Simulation summary

crystal	symmetry	case	method	result
NbW2	Fmmm	-	PBEsol	density of states within about 0.2 eV of the Fermi level 0.459 states/eV per atom; mean Fermi velocity 7.791 10⁵ m/s
C1 Ge1 Pb1 Sn1	P3m1	-	PBEsol	density of states within about 0.2 eV of the Fermi level 0.318 states/eV per atom
Sr2MgReS6	I4/m	-	r²SCAN	density of states within about 0.2 eV of the Fermi level 0.361 states/eV per atom; spin polarisation near the Fermi level 83.06 %; largest spin moment on one atom 0.760 μB; energy relative to the Fm-3m structure -85.00 meV/atom
HfSi	Cmmm	on the lattice of TiSi	PW91	density of states within about 0.2 eV of the Fermi level 0.333 states/eV per atom; mean Fermi velocity 6.505 10⁵ m/s
Au1 Cu2 In1	F-43m	at 8 GPa	PBEsol+D3(BJ)	density of states within about 0.2 eV of the Fermi level 0.248 states/eV per atom; mean Fermi velocity 13.22 10⁵ m/s
Cu1 Pt1	P3m1	-	LDA	density of states within about 0.2 eV of the Fermi level 0.530 states/eV per atom
silver	R-3m	+3% uniaxial deformation along [1-100], cell otherwise fixed	SCC-DFTB (tight binding)	density of states within about 0.2 eV of the Fermi level 0.352 states/eV per atom; mean Fermi velocity 11.09 10⁵ m/s; energy relative to the unstrained cell 6.975 meV/atom; uniaxial stress, positive in tension 3.550 GPa
B1 C3 Co1 Sc3	Cm	-	revTPSS	density of states within about 0.2 eV of the Fermi level 0.434 states/eV per atom